compound & space group & case & functional & remark & result \\
\hline
ordered SnS$_{0.5}$Se$_{1.5}$ & C2 & - & DFT (LDA) & doubtful: it relaxed to a cell whose proportions differ from the given one's by over 8% & formation energy from the elements -0.26 eV/atom \\
CuPb$_2$O$_2$F$_2$ & I4/mmm & keeping the Ba$_2$CuO$_2$F$_2$ lattice & optB86b-vdW+U & - & D(E) averaged from about 0.2 eV below to about 0.2 eV above E$_F$ 0.128 states/eV per atom \\
TaPt2S3Te2Se & Cm & - & rVV10 & - & D(E) averaged from about 0.4 eV below to about 0.4 eV above E$_F$ 0.442 states/eV per atom; arithmetic mean of the Voigt and Reuss shear moduli 22.16 GPa; Hill-averaged Young's modulus 56.96 GPa; maximum zone-centre phonon frequency ω$_{max}$ of the modelled cell 355.8 cm-1; enthalpy of mixing ΔH$_{mix}$ from the Cm end members TaPt$_2$S$_3$Se$_3$ and TaPt$_2$S$_3$Te$_3$ -13.41 meV atom⁻¹; Poisson's ratio ν$_H$ in the Hill approximation 0.285 \\
TiNb2N3 & Cm & - & AM05 & - & D(E) averaged from about 0.2 eV below to about 0.2 eV above E$_F$ 0.532 states/eV per atom \\
AlCu$_2$BSe$_4$ & I$\bar{4}$ & - & GW (G0W0 from r²SCAN) & - & computed smallest direct gap 2.288 eV \\
Cd4HgSeTe4 & I-4 & -2.4% uniaxial strain along [110] & hybrid DFT (HSE06) & - & volume per atom 33.7 A^3/atom \\
PbS$_2$ & P6$_3$mc & - & rev-vdW-DF2 & - & volume per atom 23.7 A^3/atom \\
ordered Cd$_{0.5}$Zn$_{0.5}$S & P3m1 & - & PET-MAD-S 1.6 (machine-learned potential) & - & directionally averaged lattice thermal conductivity κ$_L$ at 300 K 9.827 W/(m·K); phonon thermal conductivity perpendicular to the c-axis at 300 K 10.10 W/(m·K); lattice thermal conductivity in the c direction at 300 K 9.275 W/(m·K); isotropic average of the lattice thermal conductivity tensor at 300 K in the absence of isotopic disorder 10.29 W/(m·K) \\